At the r²SCAN level, YbSnF$_6$ in R$\bar{3}$ shows a ⟨V$_{Bader}$⟩(Yb) of 14.5 Å³, a ⟨V$_{Bader}$⟩(Sn) of 10.3 Å³ and a ⟨V$_{Bader}$⟩(F) of 17.8 Å³.

According to r²SCAN, CuTaNbTe$_4$ in Pm has a σ$_{abs}$/V for a small spherical nanoparticle in water at λ = 400–700 nm of 9.6 μm²/μm³ and a σ$_{abs}$/V for a small spherical nanoparticle in water at λ = 700–1350 nm of 7.2 μm²/μm³.

According to r²SCAN, FePd$_4$Zn in P4/mmm has a number of electrons in occupied 3d states per Fe atom of 6.4, an E$_F$-referenced center of mass of the occupied Fe 3d partial DOS of -3.90 eV, a number of electrons in occupied 4d states per Pd atom of 9.4, an E$_F$-referenced center of mass of the occupied Pd 4d partial DOS of -2.82 eV, a number of electrons in occupied 3d states per Zn atom of 10 and an E$_F$-referenced center of mass of the occupied Zn 3d partial DOS of -7.14 eV.

According to r²SCAN+rVV10, C$_8$H$_6$Cl$_2$O$_2$ in P$\bar{1}$ has an average Bader charge of C of 0.29 e, an average Bader charge of H of 0.09 e, an average Bader charge of O of -1.19 e and an average Bader charge of Cl of -0.23 e.

According to r²SCAN, ScHfZr$_4$ in Immm has an Im ε$_{inter}$ at ħω = 0.5 eV of 89, an Im ε$_{inter}$ at ħω = 0.75 eV of 57, an Im ε$_{inter}$ at ħω = 1 eV of 40, an Im ε$_{inter}$ at ħω = 1.25 eV of 27, an Im ε$_{inter}$ at ħω = 1.5 eV of 26 and an Im ε$_{inter}$ at ħω = 2 eV of 22.

According to r²SCAN, Sc$_3$Ru$_2$PtGa$_3$ in P$\bar{6}$2m has a CIELAB lightness L* of 75, an a* value of -1, a CIELAB b* of -7 and a chroma (C*$_{ab}$) of 7.

According to r²SCAN+rVV10, Zr$_3$Te$_4$ in P6$_3$/m has a Fermi-level density of states g(E$_F$) in the presence of SOC of 0.29 per eV per atom.

According to r²SCAN, CaIrZnSn in Cmc21 has a formation energy of -0.53 eV per atom.

According to r²SCAN, ordered ScHf$_{0.5}$Ti$_{0.5}$N$_2$ in P2/m has a plasma frequency of 5.53 eV, a v$_F$,rms of 6.70 ×10⁵ m/s, a ρλ of 11.3 ×10⁻¹⁶ Ω m², a minimum unscreened plasma frequency of 5.36 eV, a maximum plasma frequency of 5.70 eV and a product of resistivity and electron mean free path along the most favourable axis of 10.7 ×10⁻¹⁶ Ω m².

At the r²SCAN+rVV10 level, SrYAgTe$_3$ in P2$_1$/m shows a number of electrons in occupied 4d states per Ag atom of 9.9, a centroid of the occupied Ag 4d PDOS (E$_{VBM}$ = 0) of -4.29 eV, a number of electrons in occupied 4d states per Y atom of 1.9, a number of electrons in occupied 5s states per Te atom of 1.8, a centroid of the occupied Te 5s PDOS (E$_{VBM}$ = 0) of -10.81 eV and a number of electrons in occupied 5p states per Te atom of 4.9.

According to r²SCAN, MgPd$_3$Au$_2$ in Cmmm has a reflectivity at 450 nm of 53 %, a reflectivity at 550 nm of 58 %, a reflectivity at 633 nm of 61 % and a reflectivity at 650 nm of 61 %.

At the HSE level, SrHoCuS3 in Cmcm (remark: 4f levels left out) shows a computed smallest direct gap of 2.46 eV.

At the r²SCAN+U level, CrTiO3 in P1 shows a stiffness coefficient c$_{44}$ of 111 GPa, a stiffness coefficient c$_{55}$ of 113 GPa, a stiffness coefficient c$_{66}$ of 87.9 GPa, a stiffness coefficient c$_{14}$ of -14.4 GPa, a stiffness coefficient c$_{15}$ of -6.1 GPa and a stiffness coefficient c$_{16}$ of 1.1 GPa.

According to r²SCAN, Zn2Se3O8 in C2/c has an average Bader charge of Zn of 1.42 e, an average Bader charge of Se of 2.08 e and an average Bader charge of O of -1.13 e.

According to r²SCAN+rVV10, Cu$_2$(OH)$_3$Cl (tribasic copper chloride) in P2$_1$/m has a magnetization M of 0.00 Bohr magnetons per atom.

According to r²SCAN, CsReOF$_6$ in P2$_1$/c has an average Bader charge of Cs of 0.97 e, an average Bader charge of Re of 3.39 e, an average Bader charge of O of -0.67 e and an average Bader charge of F of -0.62 e.

According to r²SCAN+U shifted to the HSE06 gap, RaGdFe$_2$O$_5$ in P4/mmm has a threshold energy for direct absorption of 10 per micrometer of 1.53 eV and an ideal solar cell efficiency for a 0.5 μm thick absorber with direct absorption only of 30.1 %.

At the r²SCAN level, Sr$_2$GeO$_4$ (strontium orthogermanate) in Fddd shows a density-of-states mass of conduction electrons of 0.41 m_e, a N$_C$ (300 K) of 6.6e+18 per cm³, a CB1–CB2 separation of 1.48 eV, a hole effective mass m$_p$* of 3.0 m_e, a valence band DOS mass of 6.1 m_e and an effective density of states for holes at T = 300 K of 3.8e+20 per cm³.

According to r²SCAN+U, Y$_2$FeO$_5$ in Pnma has a stiffness coefficient c$_{44}$ of 83.0 GPa, a stiffness coefficient c$_{55}$ of 57.0 GPa and a stiffness coefficient c$_{66}$ of 65.2 GPa.

According to r²SCAN+rVV10, NbSe$_2$IBr in P$\bar{1}$ has a ΔE$_{hull}$ of 1 meV/atom, a crystal binding energy relative to isolated atoms of 3.81 eV per atom, a crystallographic density D$_x$ of 5.42 g/cc and a formation energy per atom including spin-orbit coupling of -0.782 eV per atom.

At the r²SCAN level, Mg3NiPd2Ga3 in P-62m shows a d$_{NN}$(Ni–Ga) of 2.48 Å, a d$_{NN}$(Pd–Ga) of 2.67 Å and a d$_{NN}$(Mg–Pd) of 2.73 Å.

According to r²SCAN, NaLi$_2$NpO$_4$ in Cm has a density-of-states mass of conduction electrons of 9.1 m_e, a N$_C$ (300 K) of 6.9e+20 per cm³, a separation between the lowest conduction band and the next one of the same spin of 0.09 eV, a hole effective mass m$_p$* of 5.3 m_e, a valence band DOS mass of 10 m_e and an effective density of states for holes at T = 300 K of 8.3e+20 per cm³.

According to r²SCAN, ScHfGaGe3 in Amm2 has a plasma frequency of 5.10 eV, a v$_F$,rms of 6.94 ×10⁵ m/s, a ρλ of 14.0 ×10⁻¹⁶ Ω m², a minimum unscreened plasma frequency of 4.05 eV, a maximum plasma frequency of 5.85 eV and a product of resistivity and electron mean free path along the most favourable axis of 10.9 ×10⁻¹⁶ Ω m².

According to r²SCAN, Rh$_3$InSnSe$_2$ in R$\bar{3}$m has a reflectivity at 450 nm of 40 %, a reflectivity at 550 nm of 43 %, a reflectivity at 633 nm of 51 % and a reflectivity at 650 nm of 53 %.